r²SCAN gives an O atom (bonded to 1 In and 2 Ga; 3.91 Å from the defect) at an O vacancy holding one H (charge +1; as H on metal; the missing O was bonded to 2 In and 1 Ga; nearest metals Ga at 1.7 Å, In at 2.1 Å, Zn at 3.3 Å, In at 3.4 Å and In at 3.6 Å) in amorphous InGaZnO4 with a low mass density of 4.75 g cm⁻³ (remark: not checked against measurements; a learned potential made the glass; includes a lasting rearrangement of the glass; without the cell's charged background, about 0.2 eV higher per unit of positive charge; with the core hole its sign may differ) a ΔE_B(O 1s, initial state) with respect to the pristine-film O average of -0.33 eV and a defect-induced initial-state shift in the O 1s binding energy of the same atom of -0.30 eV.